Task: estimate the DFT (r2SCAN) result for monoclinic As3Mg2PPb2 in C2, No. 5.
Answer: avg. distance from Pb to its 4 NNs 2.691 Å

Q: What does DFT (r2SCAN) give for monoclinic C2N2PbS2 in C2/c, No. 15?
A: The avg. distance from Pb to its 4 NNs is 2.687 Å.

Q: What does DFT (r2SCAN) give for triclinic Ca2GeO10PbZr2 in P1, No. 1?
A: The avg. distance from Pb to its 4 NNs is 2.088 Å.

Task: estimate the DFT (r2SCAN) result for Sn2PbSi in C2/m.
Answer: avg. distance from Pb to its 4 NNs 2.824 Å

Task: estimate the DFT (r2SCAN) result for triclinic As2BeMgP2PbSn in P1, No. 1.
Answer: avg. distance from Pb to its 4 NNs 2.690 Å